DFT results

Compound & Space group & Theory & Result \\
\hline
Al1 As1 O6 Zn2 & R3 & r²SCAN+rVV10 & formation energy -2.03 eV/atom \\
B1 O3 Sc1 & Cmcm & r²SCAN & calculated band gap 4.30 eV \\